Compound; Symmetry; Case; Theory; Mean Fermi velocity [×10⁵ m/s]
Pd2SrGe2; I4/mmm, tetragonal; r2SCAN structure; DFT (PBEsol); 6.48